rhombohedral HfZr$_{2}$Se$_{6}$ in No. 148 | rVV10 | highest Γ-point phonon frequency of the simulation cell: 226.4 1/cm
cubic W$_{3}$Cr in No. 223 | LAK | formation enthalpy: 0.25 eV atom⁻¹
orthorhombic Be$_{2}$Cd$_{3}$STe$_{4}$ in No. 44 | MACE-MPA-0 (machine-learned potential) | formation enthalpy: -0.45 eV atom⁻¹
rhombohedral Ga$_{5}$P$_{4}$Bi in No. 160 | HISS | atomic volume: 21.9 Å^3/atom
hexagonal Mg$_{3}$PtZn$_{3}$Ge$_{2}$ in No. 189 | optB88-vdW | atomic volume: 17.5 Å^3/atom
tetragonal ordered Ga$_{0.2}$Al$_{0.8}$P in No. 82 | AM05 | hole effective mass m$_{h}$* harmonically averaged over directions: 0.313 m_0
monoclinic La$_{2}$Ti$_{2}$GeO$_{9}$ in No. 12 | PBEsol | highest Γ-point phonon frequency of the simulation cell: 868.3 1/cm
tetragonal NaAgCaSnS$_{4}$ in No. 82 | MACE-MPA-0 (machine-learned potential) | second-order elastic constant C$_{44}$: 15.11 GPa | Poisson's ratio (Voigt–Reuss–Hill average): 0.381 | polycrystalline longitudinal elastic wave velocity v$_{l}$: 3.917 km/s | transverse acoustic velocity v$_{T}$ in polycrystalline form: 1.720 km/s | θ$_{D}$ from elastic constants: 190.7 K